Calculated properties

Hf2Cr3Mn [R-3m], Ta substituting for Hf, 1 in 8; HISS; electronic density of states near the Fermi level (within about 0.4 eV): 0.395 states/eV per atom
La6TiNbBi10 [P-31m]; PBEsol; electronic density of states near the Fermi level (within about 0.4 eV): 0.574 states/eV per atom; energy relative to the composition-weighted average of La$_{3}$TiBi$_{5}$ and La$_{3}$NbBi$_{5}$ in their P63/mcm forms: -0.329 meV atom⁻¹